Simulation summary

YSbO<sub>4</sub> (space group P2<sub>1</sub>/c, No. 14) by r2SCAN => theoretical energy band gap 3.3 eV